First-principles data

r²SCAN gives In substituting for Co in Co (Fm-3m) (1 in 27) a cell parameter a of 3.549 Å, a mean distance between the dopant and its 12 nearest neighbours of 2.589 Å and a relative change in mean atomic volume of 2.945 %.
r²SCAN predicts that ordered Pt$_{2}$Ge$_{0.2}$Si$_{0.8}$ (P$\bar{1}$, no. 2) has a cell parameter a of 4.114 Å, a unit-cell edge length b of 5.583 Å and a c-axis length of 10.69 Å.
r²SCAN predicts that a Ga$_\text{Al}$ center (site 1 of 3) in Al$_{5}$Ti (C2/m, no. 12) (1 of 30 replaced) has a cell parameter a of 5.019 Å, a unit-cell edge length b of 8.481 Å, a c-axis length of 4.843 Å, a mean distance between the dopant and its 12 nearest neighbours of 2.836 Å and a relative change in mean atomic volume of -0.023 %.
r²SCAN predicts that an Ag$_\text{Cu}$ center in CuIr$_{4}$ (I4/m, no. 87) (1 of 8 replaced) has a cell parameter a of 6.024 Å, a c-axis length of 3.821 Å, a mean distance between the dopant and its 12 nearest neighbours of 2.737 Å and a relative change in mean atomic volume of 0.824 %.
r²SCAN predicts that a Na$_\text{Sr}$ center in Pd$_{2}$LaSrAs$_{2}$ (P$\bar{3}$m1, no. 164) (1 of 4 replaced) has a cell parameter a of 4.317 Å, a c-axis length of 8.526 Å, a mean distance between the dopant and its 12 nearest neighbours of 3.317 Å and a relative change in mean atomic volume of -0.679 %.
r²SCAN gives TiNb$_{3}$Hf$_{2}$C$_{6}$ (C2/m, no. 12) a cell parameter a of 10.59 Å, a unit-cell edge length b of 3.185 Å, a c-axis length of 9.029 Å, a mass per unit volume of 9.118 g/cm^3, a mean nearest-neighbour distance of 2.225 Å and a lattice parameter β (conventional cell) of 115.4 °.
r²SCAN gives Nb12MoAl3 (Pmmm) a cell parameter a of 5.178 Å, a unit-cell edge length b of 5.224 Å and a c-axis length of 10.32 Å.
r²SCAN predicts that AlNiFeTi (F$\bar{4}$3m, no. 216) has a cell parameter a of 5.838 Å.
PBEsol gives a Cr$_\text{Nb}$ center (next to 5 Au and 9 Nb) in Au$_{2}$Nb$_{3}$ (I4/mmm, no. 139) (1 of 15 replaced) a cell parameter a of 3.358 Å, a c-axis length of 15.15 Å, a mean distance between the dopant and its 14 nearest neighbours of 2.979 Å and a relative change in mean atomic volume of -1.058 %.
r²SCAN predicts that NbWGe2Si2 (P4mm) has a cell parameter a of 3.292 Å and a c-axis length of 8.197 Å.
r²SCAN predicts that a La$_\text{Sc}$ center in ZnNiRuSc (F$\bar{4}$3m, no. 216) (1 of 8 replaced) has a cell parameter a of 6.130 Å, a mean distance between the dopant and its 8 nearest neighbours of 2.688 Å and a relative change in mean atomic volume of 2.073 %.
r²SCAN predicts that Ti4ZnGeC2 (P-6m2) has a cell parameter a of 3.066 Å, a c-axis length of 13.26 Å, a mass per unit volume of 5.436 g/cm^3, a mean nearest-neighbour distance of 2.281 Å and a shortest interatomic contact of 2.105 Å.
HSE06 gives a Ti$_\text{Ga}$ center in rhombohedral lanthanum gallate (25% Ti-doped) a cell parameter a of 5.577 Å, a c-axis length of 13.27 Å, a mean distance between the dopant and its 6 nearest neighbours of 2.019 Å and a relative change in mean atomic volume of 1.481 %.
r²SCAN gives a Co$_\text{Ni}$ center in Ni$_{4}$Ta$_{5}$P$_{4}$ (P$\bar{1}$, no. 2) (1 of 8 replaced) a cell parameter a of 3.500 Å, a unit-cell edge length b of 7.197 Å, a c-axis length of 7.218 Å, a mean distance between the dopant and its 3 nearest neighbours of 2.178 Å and a relative change in mean atomic volume of -0.111 %.
Experiment gives ZrSiO4 (I41/amd) a = 6.604, c = 6.006 Å (zircon, natural, annealed 1 h at 1100 C in borate flux, X-ray powder diffraction). r²SCAN gives zircon-type ZrSiO$_{4}$ a cell parameter a of 6.623 Å and a c-axis length of 5.996 Å.
r²SCAN gives an In$_\text{Sn}$ center in SnGa$_{2}$Y$_{5}$ (Fmmm, no. 69) (1 of 4 replaced) a cell parameter a of 11.07 Å, a unit-cell edge length b of 11.07 Å, a c-axis length of 13.98 Å, a mean distance between the dopant and its 10 nearest neighbours of 3.314 Å and a relative change in mean atomic volume of 0.274 %.